Crystal; System; Theory; Remark; C_Q (e²qQ/h) of ⁶⁷Zn [MHz]
amorphous Ga-Zn-O with Ga:Zn = 1:1; "Zn atom (bonded to 5 O; to 4 O without the defect; 2.17 Å from the defect) at an O vacancy (charge +2; the missing O was bonded to 1 Ga and 3 Zn; nearest metals Ga at 2.1 Å, Zn at 2.2 Å, Zn at 2.2 Å, Zn at 2.2 Å and Ga at 3.0 Å)"; LAK on r²SCAN geometries; "such values missed their lab check; a learned potential made the glass; includes a lasting rearrangement of the glass"; 29.1